Computed values

Crystal & Case & Theory & p-type Seebeck coefficient S (10¹⁹ cm⁻³, 600 K, CRTA) [uV/K] & Transport effective mass at a hole density of 10¹⁹ cm⁻³ and 600 K [mₑ] & Hole Fermi-surface complexity factor (carrier density 10¹⁹ cm⁻³, T = 600 K) & Maximum p-type power factor at 600 K (τ = 10 fs) [μW/(cm K²)] & (S²σ)_max for hole doping along the highest-PF axis (CRTA, τ = 10 fs, T = 600 K) [μW/(cm K²)] & Thermoelectric power factor (PF) anisotropy ratio, best/worst axis, with hole doping optimised for the best axis (T = 600 K) \\
\hline
orthorhombic silver indium sulfide & temperature: 600, bands: hse06, doping: 19 & Boltzmann transport at a constant relaxation time (r2SCAN's bands fitted to HSE06's, with spin-orbit coupling) & 469 & 1.34 & 1.7 & 26.3 & 34.2 & 1.6 \\